At the r2SCAN meta-GGA level, ordered Mo<sub>0.5</sub>W<sub>2.5</sub>Si in P-4m2 shows a volume of 14.8 Å³ per atom.